Simulation summary

- In2GaAsSb2 in Imm2, (010) surface, 8.6 Å film: r2SCAN surface energy 0.4 J/m²
- Ni2GeSi in P2_1/m, No. 11, (010) slab, 6.8 Å thin film: PBEsol (remark: doubtful: it includes the strain energy of another functional's geometry) surface energy 1.8 J/m²
- Be2Cd2HgTe5 in R3m, No. 160, (11-20) slab, 4.3 Å thin film: PET-OMAD-S (machine-learned potential) surface energy 0.2 J/m²
- clinopyroxene MgGeO3 in C2/c, (001) surface, 10.2 Å film: PBE (remark: doubtful: it includes the strain energy of another functional's geometry) surface energy 1.1 J/m²
- Au3CuIn2 in P4mm, No. 99, (110) slab, 10.0 Å thin film: PBEsol surface energy 0.6 J/m²
- Ni2MnGa in I4/mmm, (100) surface, 3.7 Å film: MACE-MPA-0 (machine-learned potential) surface energy 1.7 J/m²
- MgCd2Zn3O6 in P31m, No. 157, (10-10) slab, 15.3 Å thin film: r2SCAN surface energy 0.9 J/m²
- Ga2NAs in P3m1, (11-20) surface, 5.4 Å film: RPBE (remark: doubtful: it includes the strain energy of another functional's geometry) surface energy 0.2 J/m²
- Pt2GeSi in Pmn2_1, No. 31, (100) slab, 5.4 Å thin film: RPBE (remark: doubtful: it includes the strain energy of another functional's geometry) surface energy 1.1 J/m²
- perovskite YScO3, (100) slab, 11.5 Å thin film: PET-OMat-S (machine-learned potential) surface energy 1.2 J/m²
- Ga3AlN4 in P3m1, No. 156, (11-20) slab, 8.0 Å thin film: revPBE+D3(BJ) (remark: doubtful: it includes the strain energy of another functional's geometry) surface energy 2.4 J/m²
- Si3CSn2 in Imm2, No. 44, (010) slab, 11.8 Å thin film: r2SCAN (remark: doubtful: it includes the strain energy of another functional's geometry) surface energy 1.2 J/m²